| Formula | System | Method | Remark | O 1s binding energy shift in the initial-state approximation, relative to the O mean in the pristine film [eV] | Initial-state contribution to the O 1s binding energy shift, referenced to the same atom with no defect present [eV] |
|---|---|---|---|---|---|
| amorphous InGaZnO4 (cooled at 3 K/ps) | O atom (of a hydroxyl; neighbours Ga at 1.84 Å (which has 4 O), In at 2.12 Å (5 O); H at 1.004 Å; 1.0 Å from the defect) at interstitial H (charge +1; as a hydroxyl; nearest metals Ga at 2.4 Å, In at 2.6 Å, Zn at 2.7 Å, Zn at 2.7 Å and Ga at 2.9 Å) | DFT-r2SCAN | not checked against measurements; a learned potential made the glass; without the cell's charged background, about 0.2 eV higher per unit of positive charge; with the core hole its sign may differ | 0.68 | 1.28 |